| crystal | system | theory | remark | E_seg relative to an interstitial site in bulk Si (negative if bound) [eV] |
|---|---|---|---|---|
| interstitial H at the Σ5 (210)[001] symmetric tilt grain boundary in diamond-cubic Si | most stable interstitial site, charge 0, one solute atom per 0.99 nm² | DFT (r2SCAN) | not checked against measurements | -0.41 |